Relaxed structures from a DFT study of Mo substituting for Ru at the coincidence interface of RuAl(110) with O-terminated α-quartz SiO2(0001)

They can include metastable forms and reference structures, such as a clean host or a free molecule. Learned potentials proposed many of the starting structures, and made any amorphous part.

A periodic cell (Al66MoO72Ru65Si30), relaxed in r2SCAN with the first 38 atoms held:
234
Lattice="0 8.4365 0 -14.9137 0 0 -0.4803 -0.4658 24.4985" pbc="T T T"
Si -7.204 1.386 21.048
Si -12.244 1.448 21.085
Si -4.684 5.603 21.059
Si -9.737 5.685 21.062
Si -2.287 1.564 21.209
Si -14.626 5.866 21.15
O -5.94 1.934 21.897
O -3.353 5.96 21.913
O -13.342 0.714 22.037
O -10.944 1.733 22.004
O -10.786 4.905 22.041
O -5.75 5.009 22.131
O -13.321 6.007 22.081
O -8.534 6.11 22.073
O -8.107 0.61 22.187
O -1.005 1.626 22.215
O -3.445 1.168 22.319
O -0.766 5.387 22.341
Al -2.356 5.418 23.339
Al -5.171 1.172 23.378
Al -14.395 1.254 23.397
Ru -10.044 3.383 23.498
Ru -6.549 3.363 23.513
Al -11.093 0.989 23.643
Al -8.234 5.227 23.639
Al -11.251 5.661 23.627
Ru -9.485 7.542 23.556
Ru -12.856 7.611 23.581
Ru -3.693 7.573 23.608
Al -8.305 1.555 23.715
Ru -0.801 3.388 23.709
Al -14.129 5.356 23.68
Ru -6.838 7.683 23.672
Al -2.236 1.227 23.808
Ru -3.743 3.349 23.796
Al -5.337 5.646 23.759
Ru -0.823 7.485 23.801
Ru -12.723 3.238 23.884
Ru -6.244 1.72 1.103
Ru -12.248 1.818 1.053
Ru -3.241 5.912 1.111
Ru -9.246 5.959 1.139
Ru -0.344 6.012 1.146
Ru -9.264 1.729 1.181
Ru -0.245 1.704 1.198
Ru -3.338 1.765 1.185
Al -7.77 3.844 1.162
Al -4.844 3.87 1.246
Ru -12.219 5.93 1.179
Ru -6.304 5.967 1.179
Al -10.74 8.052 1.157
Al -4.761 8.057 1.192
Al -1.741 3.822 1.294
Al -13.818 3.898 1.323
Al -10.639 3.877 1.311
Al -13.651 8.064 1.258
Al -7.782 8.069 1.256
Al -1.862 8.108 1.275
Al -13.695 1.734 3.324
Al -10.758 1.744 3.307
Al -7.737 1.721 3.287
Al -4.816 1.748 3.304
Al -1.788 1.731 3.301
Ru -12.232 3.848 3.337
Ru -9.222 3.828 3.34
Ru -3.29 3.838 3.313
Ru -6.295 3.859 3.289
Al -10.724 5.945 3.317
Al -4.755 5.947 3.269
Al -13.73 5.959 3.322
Al -7.791 5.969 3.307
Al -1.798 5.961 3.314
Ru -12.207 8.058 3.308
Ru -9.269 8.07 3.307
Ru -6.26 8.055 3.313
Ru -3.315 8.07 3.301
Ru -0.29 8.064 3.301
Ru -0.304 3.845 3.375
Ru -6.27 1.739 5.422
Ru -3.298 1.749 5.395
Ru -0.287 1.733 5.438
Al -10.765 3.838 5.422
Al -7.719 3.847 5.431
Al -1.811 3.849 5.441
Al -4.796 3.854 5.384
Ru -6.261 5.962 5.395
Ru -3.283 5.96 5.402
Ru -0.312 5.968 5.449
Al -13.734 8.054 5.399
Al -10.719 8.059 5.42
Al -7.78 8.065 5.401
Al -4.767 8.072 5.423
Al -1.805 8.079 5.355
Ru -12.234 1.712 5.455
Ru -9.249 1.75 5.45
Al -13.685 3.849 5.462
Ru -9.251 5.93 5.458
Ru -12.223 5.958 5.461
Al -10.782 1.719 7.529
Al -7.734 1.717 7.525
Al -4.749 1.744 7.534
Al -1.821 1.783 7.471
Ru -3.357 3.869 7.505
Ru -0.293 3.853 7.53
Al -13.735 5.919 7.527
Al -10.739 5.94 7.548
Al -7.725 5.979 7.485
Al -4.761 5.991 7.469
Ru -6.277 8.085 7.503
Ru -3.209 8.079 7.49
Ru -0.314 8.085 7.54
Al -13.695 1.772 7.566
Ru -9.206 3.832 7.584
Ru -6.284 3.839 7.591
Al -1.809 5.951 7.563
Ru -12.287 8.046 7.571
Ru -9.308 8.058 7.617
Ru -12.133 3.831 7.676
Al -1.863 3.95 9.448
Al -4.713 8.19 9.424
Ru -9.28 1.67 9.598
Al -13.839 3.822 9.606
Ru -9.159 5.994 9.617
Ru -6.216 5.955 9.6
Ru -0.373 1.746 9.656
Ru -6.224 1.782 9.721
Al -4.749 3.838 9.694
Ru -7.835 3.877 9.701
Ru -12.28 5.908 9.689
Ru -13.866 8.025 9.65
Al -1.812 8.03 9.682
Mo -10.933 8.053 9.712
Al -7.581 8.082 9.654
Ru -3.153 1.784 9.768
Ru -10.417 3.854 9.835
Ru -0.279 5.943 9.808
Ru -3.376 6.023 9.765
Ru -12.262 1.685 9.897
Al -7.806 1.866 11.53
Ru -12.202 3.637 11.496
Ru -9.319 7.89 11.475
Al -4.883 6.726 11.605
Al -4.66 1.566 11.719
Al -1.511 2.571 11.714
Al -1.983 5.646 11.741
Al -10.8 5.869 11.683
Al -14.058 1.091 11.771
Al -7.591 5.93 11.752
Al -10.511 1.827 11.978
Al -13.553 6.305 11.952
O -4.654 -0.039 12.661
O -2.271 3.979 12.66
O -7.613 4.562 12.825
O -14.451 8.009 12.812
O -14.927 2.369 12.942
O -8.929 2.404 12.891
O -13.548 4.645 12.858
O -6.302 6.702 12.876
O -11.962 6.643 12.981
O -10.455 0.4 13.106
O -4.556 2.661 13.077
O -1.785 6.64 13.143
Si -8.411 3.649 13.826
Si -3.481 3.608 13.756
Si -0.804 7.667 13.845
Si -5.727 7.905 13.813
Si -14.081 3.478 13.856
Si -11.242 7.727 13.972
O -6.813 0.555 14.301
O -4.181 4.952 14.32
O -1.661 0.522 14.352
O -9.65 4.42 14.543
O -12.932 2.662 14.692
O -12.36 0.08 14.83
O -14.987 4.297 14.914
O -2.732 2.864 14.978
O -7.458 3.017 14.979
O -10.214 6.961 14.969
O -15.031 6.988 15.142
O -4.99 7.301 15.111
Si -12.349 1.473 15.648
Si -2.114 1.504 15.565
Si -7.087 1.567 15.568
Si -4.481 5.852 15.634
Si -9.67 5.605 15.658
Si -14.658 5.592 15.835
O -10.838 1.772 16.154
O -13.091 5.644 16.213
O -8.168 5.822 16.22
O -5.73 1.682 16.423
O -0.806 1.886 16.416
O -3.099 6.044 16.439
O -8.313 1.025 16.473
O -3.208 0.851 16.561
O -5.621 5.212 16.593
O -10.623 5.164 16.885
O -13.262 1.24 16.954
Si -9.714 1.317 17.243
O -0.606 5.426 17.179
Si -7.057 5.402 17.33
Si -4.563 1.137 17.396
Si -12.104 5.413 17.471
Si -14.733 1.392 17.58
Si -2.142 5.545 17.633
O -10.131 -0.048 18.014
O -4.995 -0.252 18.078
O -7.465 4.034 18.093
O -2.605 4.088 18.123
O -0.359 -0.004 18.184
O -9.563 2.511 18.321
O -12.604 4.111 18.284
O -6.99 6.573 18.444
O -12.105 6.7 18.449
O -4.34 2.218 18.581
O -14.677 2.497 18.753
O -2.188 6.612 18.846
Si -8.569 3.478 19.153
Si -6.028 7.629 19.189
Si -11.103 7.762 19.155
Si -3.543 3.439 19.252
Si -13.642 3.559 19.39
Si -1.225 7.787 19.381
O -6.892 0.396 19.812
O -11.966 0.529 19.79
O -4.535 4.554 19.836
O -9.346 4.718 19.822
O -14.522 4.763 19.997
O -2.173 0.452 20.066
O -10.3 7.031 20.348
O -7.918 2.658 20.369
O -5.214 6.972 20.401
O -2.618 2.959 20.497
O -15.123 7.245 20.507
O -12.828 2.868 20.586

A periodic cell (Al66MoO72Ru65Si30), relaxed in r2SCAN with the first 38 atoms held:
234
Lattice="0 8.4365 0 -14.9137 0 0 -0.4803 -0.4658 24.4985" pbc="T T T"
Si -7.204 1.386 21.048
Si -12.244 1.448 21.085
Si -4.684 5.603 21.059
Si -9.737 5.685 21.062
Si -2.287 1.564 21.209
Si -14.626 5.866 21.15
O -5.94 1.934 21.897
O -3.353 5.96 21.913
O -13.342 0.714 22.037
O -10.944 1.733 22.004
O -10.786 4.905 22.041
O -5.75 5.009 22.131
O -13.321 6.007 22.081
O -8.534 6.11 22.073
O -8.107 0.61 22.187
O -1.005 1.626 22.215
O -3.445 1.168 22.319
O -0.766 5.387 22.341
Al -2.356 5.418 23.339
Al -5.171 1.172 23.378
Al -14.395 1.254 23.397
Ru -10.044 3.383 23.498
Ru -6.549 3.363 23.513
Al -11.093 0.989 23.643
Al -8.234 5.227 23.639
Al -11.251 5.661 23.627
Ru -9.485 7.542 23.556
Ru -12.856 7.611 23.581
Ru -3.693 7.573 23.608
Al -8.305 1.555 23.715
Ru -0.801 3.388 23.709
Al -14.129 5.356 23.68
Ru -6.838 7.683 23.672
Al -2.236 1.227 23.808
Ru -3.743 3.349 23.796
Al -5.337 5.646 23.759
Ru -0.823 7.485 23.801
Ru -12.723 3.238 23.884
Ru -6.243 1.72 1.103
Ru -12.245 1.818 1.053
Ru -3.241 5.912 1.111
Ru -9.245 5.96 1.139
Ru -0.343 6.013 1.144
Ru -9.263 1.73 1.182
Ru -0.244 1.703 1.196
Ru -3.338 1.763 1.185
Al -7.768 3.844 1.162
Al -4.844 3.87 1.244
Ru -12.217 5.93 1.179
Ru -6.302 5.967 1.18
Al -10.74 8.052 1.156
Al -4.759 8.057 1.198
Al -1.74 3.822 1.287
Al -13.815 3.898 1.322
Al -10.637 3.878 1.313
Al -13.648 8.063 1.258
Al -7.779 8.07 1.256
Al -1.864 8.108 1.275
Al -13.688 1.732 3.319
Al -10.758 1.746 3.31
Al -7.733 1.722 3.291
Al -4.816 1.747 3.306
Al -1.788 1.729 3.296
Ru -12.228 3.847 3.341
Ru -9.219 3.829 3.342
Ru -3.286 3.838 3.304
Ru -6.294 3.859 3.289
Al -10.723 5.943 3.317
Al -4.754 5.948 3.274
Al -13.726 5.958 3.318
Al -7.786 5.97 3.309
Al -1.798 5.96 3.31
Ru -12.204 8.055 3.308
Ru -9.266 8.071 3.304
Ru -6.261 8.056 3.319
Ru -3.308 8.069 3.31
Ru -0.289 8.062 3.299
Ru -0.306 3.843 3.366
Ru -9.247 1.747 5.447
Ru -6.267 1.746 5.433
Ru -3.291 1.738 5.391
Ru -0.285 1.734 5.421
Al -13.694 3.846 5.439
Al -10.76 3.837 5.424
Al -7.722 3.849 5.426
Al -1.817 3.844 5.433
Al -4.774 3.854 5.367
Ru -6.26 5.957 5.406
Ru -3.274 5.966 5.404
Ru -0.311 5.953 5.433
Al -13.75 8.05 5.4
Al -10.707 8.06 5.417
Al -7.783 8.067 5.416
Al -4.772 8.071 5.428
Al -1.776 8.074 5.379
Ru -12.235 1.702 5.466
Ru -9.25 5.937 5.453
Ru -12.223 5.963 5.471
Al -10.767 1.722 7.534
Al -7.751 1.709 7.532
Al -4.73 1.735 7.532
Al -1.803 1.763 7.455
Ru -0.297 3.842 7.514
Ru -3.348 3.866 7.506
Al -13.763 5.921 7.521
Al -7.743 5.99 7.491
Al -4.747 5.999 7.468
Ru -6.278 8.088 7.516
Ru -3.201 8.076 7.489
Al -13.733 1.75 7.563
Ru -9.196 3.834 7.563
Ru -6.252 3.836 7.569
Al -10.729 5.938 7.551
Al -1.792 5.957 7.566
Ru -12.274 8.044 7.561
Ru -9.333 8.061 7.635
Ru -0.271 8.066 7.585
Ru -12.173 3.819 7.66
Al -4.688 8.194 9.422
Al -1.844 3.964 9.452
Ru -9.3 1.701 9.623
Al -13.898 3.819 9.624
Ru -6.21 5.977 9.6
Ru -0.39 1.72 9.672
Ru -6.213 1.772 9.718
Al -4.725 3.835 9.698
Mo -10.518 3.869 9.732
Ru -7.661 3.901 9.653
Ru -12.318 5.854 9.678
Ru -9.171 5.971 9.658
Ru -13.624 8.022 9.699
Al -1.779 8.004 9.681
Ru -11.002 8.053 9.749
Al -7.605 8.092 9.655
Ru -12.285 1.755 9.842
Ru -3.127 1.785 9.76
Ru -0.289 5.946 9.797
Ru -3.386 6.024 9.765
Al -7.802 1.944 11.513
Ru -12.188 3.574 11.515
Ru -9.288 7.894 11.485
Al -4.863 6.744 11.607
Al -4.643 1.57 11.71
Al -1.476 2.598 11.73
Al -1.964 5.664 11.732
Al -10.827 5.964 11.654
Al -14.075 1.104 11.78
Al -7.591 5.922 11.764
Al -13.624 6.293 11.943
Al -10.468 1.817 11.979
O -4.641 -0.022 12.664
O -2.262 3.991 12.662
O -14.482 8.022 12.809
O -8.904 2.418 12.907
O -7.613 4.595 12.883
O -13.537 4.657 12.867
O -11.988 6.667 12.948
O -6.286 6.717 12.861
O -14.92 2.384 12.965
O -10.442 0.397 13.1
O -4.544 2.674 13.06
O -1.813 6.651 13.151
Si -3.477 3.621 13.752
Si -0.83 7.682 13.845
Si -5.72 7.918 13.809
Si -14.073 3.498 13.87
Si -8.412 3.658 13.859
Si -11.258 7.734 13.955
O -1.685 0.54 14.345
O -6.809 0.563 14.3
O -4.188 4.961 14.314
O -9.668 4.408 14.567
O -12.93 2.691 14.721
O -12.372 0.104 14.8
O -14.991 4.319 14.918
O -2.74 2.88 14.984
O -7.462 3.021 15.01
O -10.249 6.953 14.959
O -15.052 7.009 15.145
O -4.988 7.311 15.108
Si -12.353 1.48 15.649
Si -2.12 1.518 15.566
Si -7.089 1.563 15.578
Si -4.49 5.857 15.63
Si -9.691 5.609 15.663
Si -14.67 5.615 15.838
O -10.84 1.762 16.157
O -13.103 5.676 16.217
O -8.188 5.837 16.222
O -5.733 1.678 16.433
O -0.803 1.89 16.409
O -3.112 6.042 16.443
O -8.316 1.01 16.476
O -3.207 0.863 16.568
O -5.639 5.22 16.58
O -10.639 5.174 16.895
O -13.266 1.224 16.952
Si -9.716 1.308 17.245
O -0.615 5.439 17.182
Si -7.072 5.41 17.325
Si -4.563 1.136 17.404
Si -12.122 5.421 17.476
Si -14.738 1.387 17.576
Si -2.152 5.546 17.636
O -10.138 -0.059 18.012
O -4.992 -0.256 18.081
O -7.476 4.039 18.085
O -2.607 4.085 18.122
O -0.373 -0.007 18.175
O -9.563 2.502 18.323
O -12.626 4.111 18.271
O -6.995 6.576 18.442
O -12.119 6.697 18.468
O -4.344 2.215 18.591
O -14.681 2.487 18.755
O -2.2 6.61 18.852
Si -8.572 3.477 19.151
Si -6.03 7.628 19.189
Si -11.107 7.759 19.159
Si -3.544 3.438 19.255
Si -13.65 3.554 19.388
Si -1.231 7.784 19.379
O -6.892 0.396 19.811
O -11.965 0.53 19.79
O -4.534 4.555 19.835
O -9.351 4.715 19.822
O -14.528 4.757 20.002
O -2.174 0.452 20.067
O -7.914 2.66 20.366
O -10.299 7.032 20.351
O -5.218 6.971 20.402
O -2.616 2.96 20.498
O -15.123 7.243 20.501
O -12.826 2.868 20.58

A periodic cell (Al66MoO72Ru65Si30), relaxed in r2SCAN with the first 38 atoms held:
234
Lattice="0 8.4365 0 -14.9137 0 0 -0.4803 -0.4658 24.4985" pbc="T T T"
Si -7.204 1.386 21.048
Si -12.244 1.448 21.085
Si -4.684 5.603 21.059
Si -9.737 5.685 21.062
Si -2.287 1.564 21.209
Si -14.626 5.866 21.15
O -5.94 1.934 21.897
O -3.353 5.96 21.913
O -13.342 0.714 22.037
O -10.944 1.733 22.004
O -10.786 4.905 22.041
O -5.75 5.009 22.131
O -13.321 6.007 22.081
O -8.534 6.11 22.073
O -8.107 0.61 22.187
O -1.005 1.626 22.215
O -3.445 1.168 22.319
O -0.766 5.387 22.341
Al -2.356 5.418 23.339
Al -5.171 1.172 23.378
Al -14.395 1.254 23.397
Ru -10.044 3.383 23.498
Ru -6.549 3.363 23.513
Al -11.093 0.989 23.643
Al -8.234 5.227 23.639
Al -11.251 5.661 23.627
Ru -9.485 7.542 23.556
Ru -12.856 7.611 23.581
Ru -3.693 7.573 23.608
Al -8.305 1.555 23.715
Ru -0.801 3.388 23.709
Al -14.129 5.356 23.68
Ru -6.838 7.683 23.672
Al -2.236 1.227 23.808
Ru -3.743 3.349 23.796
Al -5.337 5.646 23.759
Ru -0.823 7.485 23.801
Ru -12.723 3.238 23.884
Ru -6.242 1.717 1.102
Ru -12.247 1.817 1.054
Ru -3.241 5.911 1.111
Ru -9.246 5.959 1.14
Ru -0.343 6.012 1.145
Ru -9.265 1.729 1.182
Ru -0.245 1.702 1.197
Ru -3.339 1.763 1.185
Al -7.769 3.843 1.164
Al -4.847 3.87 1.244
Ru -12.218 5.929 1.181
Ru -6.303 5.967 1.179
Al -10.742 8.051 1.158
Al -4.759 8.055 1.201
Al -1.736 3.821 1.288
Al -13.817 3.897 1.324
Al -10.64 3.877 1.312
Al -13.65 8.062 1.26
Al -7.78 8.069 1.256
Al -1.865 8.107 1.276
Al -13.691 1.73 3.322
Al -10.762 1.741 3.309
Al -7.734 1.722 3.288
Al -4.817 1.742 3.308
Al -1.792 1.728 3.299
Ru -12.232 3.846 3.345
Ru -9.228 3.827 3.342
Ru -3.285 3.836 3.298
Ru -6.294 3.857 3.289
Al -10.725 5.943 3.319
Al -4.756 5.948 3.273
Al -13.728 5.958 3.321
Al -7.789 5.964 3.311
Al -1.799 5.958 3.31
Ru -12.208 8.054 3.312
Ru -9.265 8.068 3.304
Ru -6.265 8.053 3.318
Ru -3.308 8.067 3.311
Ru -0.294 8.061 3.301
Ru -0.304 3.841 3.374
Ru -9.249 1.745 5.444
Ru -6.271 1.743 5.437
Ru -3.296 1.736 5.396
Ru -0.289 1.735 5.425
Al -10.77 3.835 5.435
Al -7.731 3.847 5.411
Al -1.826 3.842 5.433
Al -4.767 3.854 5.352
Ru -0.315 5.949 5.434
Ru -6.262 5.957 5.406
Ru -3.277 5.965 5.405
Al -13.757 8.048 5.4
Al -10.706 8.059 5.414
Al -7.786 8.064 5.415
Al -4.775 8.069 5.429
Al -1.782 8.073 5.386
Ru -12.238 1.701 5.467
Al -13.683 3.846 5.461
Ru -9.253 5.933 5.459
Ru -12.226 5.964 5.472
Al -10.77 1.727 7.535
Al -7.766 1.698 7.526
Al -4.736 1.727 7.545
Al -1.811 1.758 7.465
Ru -6.26 3.834 7.548
Ru -0.307 3.842 7.51
Ru -3.36 3.862 7.514
Al -13.765 5.915 7.522
Al -7.746 5.997 7.484
Al -4.749 5.996 7.467
Ru -6.283 8.088 7.522
Ru -3.212 8.075 7.499
Al -13.734 1.759 7.562
Ru -9.212 3.834 7.569
Al -10.744 5.93 7.558
Al -1.801 5.958 7.567
Ru -12.274 8.047 7.553
Ru -9.339 8.061 7.642
Ru -0.273 8.064 7.587
Ru -12.16 3.821 7.718
Al -4.698 8.19 9.439
Al -1.849 3.955 9.454
Ru -9.303 1.706 9.636
Al -13.94 3.821 9.624
Mo -7.618 3.889 9.57
Ru -9.203 5.944 9.636
Ru -6.214 5.962 9.62
Al -7.634 8.056 9.644
Ru -0.392 1.713 9.67
Al -4.701 3.83 9.722
Ru -12.343 5.842 9.69
Ru -13.615 8.019 9.687
Ru -11.013 8.042 9.727
Al -1.788 8.008 9.684
Ru -12.295 1.757 9.844
Ru -6.265 1.778 9.773
Ru -3.153 1.778 9.771
Ru -3.391 6.021 9.77
Ru -0.302 5.954 9.792
Ru -10.443 3.851 9.851
Ru -12.252 3.568 11.482
Ru -9.331 7.876 11.495
Al -7.831 1.595 11.616
Al -4.87 6.714 11.627
Al -4.652 1.568 11.734
Al -1.505 2.568 11.727
Al -1.961 5.653 11.732
Al -10.85 5.895 11.656
Al -14.092 1.088 11.782
Al -7.604 6.022 11.778
Al -13.634 6.249 11.94
Al -10.509 1.83 11.985
O -4.645 -0.045 12.667
O -2.266 3.979 12.66
O -7.672 4.56 12.719
O -14.489 8.006 12.806
O -8.916 2.354 12.914
O -13.568 4.606 12.864
O -6.278 6.679 12.923
O -14.951 2.349 12.974
O -12.009 6.617 12.96
O -10.505 0.376 13.073
O -4.54 2.658 13.092
O -1.819 6.635 13.154
Si -8.392 3.644 13.778
Si -3.469 3.614 13.764
Si -0.833 7.664 13.847
Si -5.705 7.906 13.83
Si -14.095 3.456 13.878
Si -11.279 7.699 13.95
O -6.797 0.563 14.293
O -4.176 4.958 14.325
O -1.692 0.516 14.357
O -9.624 4.403 14.524
O -12.95 2.646 14.723
O -12.377 0.061 14.823
O -7.398 3.047 14.922
O -14.995 4.294 14.93
O -10.235 6.937 14.935
O -2.721 2.875 14.992
O -15.048 6.986 15.14
O -4.966 7.317 15.132
Si -7.069 1.6 15.548
Si -2.112 1.508 15.571
Si -9.67 5.591 15.633
Si -4.474 5.856 15.642
Si -12.357 1.448 15.654
Si -14.663 5.595 15.839
O -10.844 1.753 16.147
O -13.094 5.654 16.208
O -8.175 5.831 16.209
O -8.307 1.075 16.446
O -5.718 1.697 16.415
O -0.785 1.873 16.402
O -3.094 6.038 16.45
O -3.199 0.866 16.582
O -5.626 5.221 16.589
O -10.626 5.146 16.857
O -13.254 1.204 16.97
Si -9.708 1.328 17.233
O -0.601 5.431 17.191
Si -7.065 5.41 17.321
Si -4.564 1.145 17.4
Si -12.099 5.415 17.458
Si -14.728 1.382 17.581
Si -2.137 5.538 17.644
O -10.103 -0.04 18.015
O -5.003 -0.246 18.073
O -7.471 4.039 18.082
O -2.601 4.079 18.125
O -0.371 -0.006 18.187
O -9.569 2.522 18.312
O -12.604 4.121 18.28
O -6.998 6.579 18.437
O -12.08 6.707 18.43
O -4.351 2.219 18.593
O -14.672 2.498 18.744
O -2.191 6.602 18.859
Si -8.569 3.481 19.148
Si -11.086 7.769 19.148
Si -6.031 7.629 19.186
Si -3.544 3.438 19.255
Si -13.64 3.561 19.384
Si -1.23 7.783 19.386
O -6.893 0.394 19.813
O -11.956 0.529 19.789
O -4.532 4.556 19.835
O -9.345 4.719 19.822
O -14.522 4.762 19.998
O -2.179 0.449 20.069
O -10.294 7.032 20.346
O -7.916 2.656 20.359
O -5.215 6.969 20.395
O -2.616 2.959 20.499
O -15.123 7.247 20.51
O -12.827 2.866 20.58

A periodic cell (Al66MoO72Ru65Si30), relaxed in r2SCAN with the first 38 atoms held:
234
Lattice="0 8.4365 0 -14.9137 0 0 -0.4803 -0.4658 24.4985" pbc="T T T"
Si -7.204 1.386 21.048
Si -12.244 1.448 21.085
Si -4.684 5.603 21.059
Si -9.737 5.685 21.062
Si -2.287 1.564 21.209
Si -14.626 5.866 21.15
O -5.94 1.934 21.897
O -3.353 5.96 21.913
O -13.342 0.714 22.037
O -10.944 1.733 22.004
O -10.786 4.905 22.041
O -5.75 5.009 22.131
O -13.321 6.007 22.081
O -8.534 6.11 22.073
O -8.107 0.61 22.187
O -1.005 1.626 22.215
O -3.445 1.168 22.319
O -0.766 5.387 22.341
Al -2.356 5.418 23.339
Al -5.171 1.172 23.378
Al -14.395 1.254 23.397
Ru -10.044 3.383 23.498
Ru -6.549 3.363 23.513
Al -11.093 0.989 23.643
Al -8.234 5.227 23.639
Al -11.251 5.661 23.627
Ru -9.485 7.542 23.556
Ru -12.856 7.611 23.581
Ru -3.693 7.573 23.608
Al -8.305 1.555 23.715
Ru -0.801 3.388 23.709
Al -14.129 5.356 23.68
Ru -6.838 7.683 23.672
Al -2.236 1.227 23.808
Ru -3.743 3.349 23.796
Al -5.337 5.646 23.759
Ru -0.823 7.485 23.801
Ru -12.723 3.238 23.884
Ru -6.243 1.72 1.103
Ru -12.245 1.817 1.052
Ru -3.24 5.911 1.11
Ru -9.244 5.958 1.14
Ru -0.345 6.012 1.142
Ru -9.262 1.728 1.182
Ru -0.244 1.704 1.194
Ru -3.338 1.764 1.184
Al -7.768 3.843 1.162
Al -4.844 3.869 1.245
Ru -12.216 5.928 1.178
Ru -6.302 5.965 1.179
Al -10.737 8.05 1.155
Al -4.763 8.057 1.192
Al -1.739 3.821 1.293
Al -13.817 3.897 1.321
Al -10.636 3.876 1.313
Al -13.648 8.062 1.259
Al -7.778 8.068 1.256
Al -1.862 8.108 1.273
Al -13.692 1.727 3.32
Al -10.754 1.743 3.308
Al -7.733 1.72 3.29
Al -4.815 1.745 3.305
Al -1.788 1.73 3.298
Ru -12.23 3.844 3.336
Ru -9.216 3.826 3.343
Ru -3.29 3.836 3.309
Ru -6.293 3.857 3.29
Al -10.719 5.941 3.316
Al -4.753 5.945 3.27
Al -13.727 5.959 3.317
Al -7.787 5.967 3.307
Al -1.797 5.956 3.31
Ru -12.198 8.053 3.304
Ru -9.261 8.068 3.308
Ru -6.259 8.053 3.318
Ru -3.315 8.068 3.297
Ru -0.291 8.06 3.297
Ru -0.3 3.841 3.372
Al -1.806 8.074 5.344
Ru -6.265 1.736 5.427
Ru -3.292 1.742 5.395
Ru -0.286 1.73 5.431
Al -10.761 3.833 5.422
Al -7.713 3.843 5.432
Al -1.813 3.843 5.436
Al -4.788 3.85 5.385
Ru -6.256 5.959 5.396
Ru -3.278 5.958 5.402
Ru -0.309 5.956 5.438
Al -13.735 8.048 5.378
Al -10.701 8.056 5.417
Al -7.779 8.065 5.417
Al -4.762 8.068 5.427
Ru -12.234 1.703 5.453
Ru -9.244 1.746 5.453
Al -13.68 3.842 5.457
Ru -9.242 5.931 5.457
Ru -12.22 5.955 5.456
Al -10.774 1.716 7.529
Al -7.729 1.71 7.529
Al -4.738 1.74 7.535
Al -13.707 1.775 7.548
Al -1.813 1.776 7.472
Ru -0.293 3.846 7.526
Ru -3.351 3.865 7.51
Al -13.736 5.891 7.51
Al -10.721 5.933 7.533
Al -7.714 5.982 7.482
Al -4.752 5.988 7.469
Ru -12.27 8.034 7.543
Ru -6.268 8.084 7.51
Ru -3.192 8.074 7.498
Ru -0.308 8.057 7.537
Ru -9.198 3.829 7.589
Ru -6.28 3.836 7.594
Al -1.812 5.938 7.561
Ru -12.13 3.821 7.683
Ru -9.323 8.063 7.662
Al -4.697 8.193 9.431
Al -1.859 3.955 9.454
Mo -13.832 8.03 9.53
Ru -9.264 1.666 9.605
Al -13.843 3.818 9.604
Ru -9.139 6.004 9.6
Ru -6.198 5.952 9.602
Ru -0.362 1.725 9.702
Ru -6.209 1.784 9.722
Al -4.746 3.836 9.699
Ru -7.819 3.878 9.704
Ru -12.266 5.899 9.651
Al -1.833 8.023 9.715
Al -7.546 8.082 9.671
Ru -3.138 1.793 9.775
Ru -10.393 3.853 9.835
Ru -0.272 5.943 9.825
Ru -3.372 6.019 9.776
Ru -10.955 8.043 9.753
Ru -12.264 1.66 9.878
Al -7.787 1.836 11.536
Ru -12.175 3.558 11.466
Ru -9.249 7.883 11.486
Al -10.778 5.922 11.626
Al -4.87 6.73 11.617
Al -4.652 1.577 11.726
Al -1.536 2.606 11.738
Al -1.949 5.687 11.76
Al -7.58 5.935 11.755
Al -14.079 1.225 11.859
Al -13.532 6.073 11.884
Al -10.473 1.8 11.992
O -4.653 -0.031 12.662
O -2.287 4.019 12.673
O -7.624 4.565 12.822
O -14.49 8.187 12.827
O -8.902 2.382 12.904
O -13.441 4.563 12.912
O -11.979 6.639 12.916
O -6.286 6.697 12.888
O -14.981 2.443 12.994
O -10.434 0.362 13.09
O -4.538 2.663 13.092
O -1.777 6.699 13.149
Si -8.403 3.641 13.828
Si -3.488 3.638 13.772
Si -0.805 7.755 13.83
Si -5.724 7.913 13.816
Si -14.093 3.486 13.926
Si -11.262 7.701 13.938
O -6.815 0.562 14.297
O -4.206 4.98 14.317
O -1.717 0.572 14.354
O -9.654 4.388 14.549
O -12.359 0.071 14.802
O -12.99 2.639 14.774
O -14.998 4.38 14.914
O -10.249 6.923 14.94
O -2.74 2.921 15.014
O -7.44 3.026 14.983
O -15.027 7.069 15.133
O -4.994 7.325 15.125
Si -2.127 1.546 15.579
Si -7.09 1.569 15.569
Si -9.69 5.585 15.649
Si -4.498 5.869 15.64
Si -12.369 1.431 15.672
Si -14.67 5.675 15.835
O -10.862 1.751 16.173
O -13.103 5.7 16.22
O -8.194 5.823 16.221
O -5.743 1.677 16.438
O -0.796 1.903 16.412
O -8.327 1.028 16.46
O -3.12 6.048 16.451
O -3.209 0.886 16.582
O -5.643 5.223 16.588
O -10.645 5.15 16.877
O -13.275 1.155 16.975
Si -9.72 1.31 17.247
O -0.619 5.489 17.177
Si -7.077 5.41 17.327
Si -4.57 1.145 17.41
Si -12.12 5.419 17.47
Si -14.747 1.373 17.583
Si -2.155 5.552 17.639
O -10.125 -0.059 18.02
O -4.991 -0.25 18.088
O -7.475 4.039 18.093
O -2.595 4.083 18.119
O -0.409 -0.011 18.176
O -9.565 2.505 18.323
O -12.635 4.109 18.261
O -7.002 6.583 18.438
O -12.1 6.688 18.47
O -4.354 2.227 18.595
O -14.675 2.476 18.758
O -2.218 6.598 18.87
Si -8.574 3.476 19.154
Si -6.033 7.629 19.189
Si -11.1 7.759 19.162
Si -3.537 3.442 19.251
Si -13.649 3.552 19.386
Si -1.249 7.775 19.387
O -6.894 0.398 19.81
O -11.964 0.527 19.792
O -4.525 4.561 19.833
O -9.354 4.717 19.821
O -14.526 4.755 20.002
O -2.189 0.443 20.077
O -7.919 2.659 20.37
O -10.295 7.036 20.358
O -5.226 6.969 20.404
O -2.61 2.959 20.494
O -15.127 7.241 20.5
O -12.821 2.869 20.578
